First-principles data

Task: estimate the ωB97M-V//ωB97X-D3(BJ) result for gaseous NiCpH (name: (cyclopentadienyl)hydridonickel).
Answer: proportion of Ni 3d character in the extra electron's orbital in the optimised anion structure 72 %, proportion of C 2p character in the extra electron's orbital in the optimised anion structure 13 %, proportion of Ni 4s character in the extra electron's orbital in the optimised anion structure 12 % and r.m.s. radius of the attached electron's orbital in the geometry-optimised anion 1.4 Å

Task: estimate the ωB97M-V//ωB97X-D3(BJ) result for gaseous NiHCl (name: chlorohydridonickel).
Answer: proportion of Ni 3d character in the extra electron's orbital in the optimised anion structure 65 %, proportion of Ni 4s character in the extra electron's orbital in the optimised anion structure 32 % and r.m.s. radius of the attached electron's orbital in the geometry-optimised anion 1.3 Å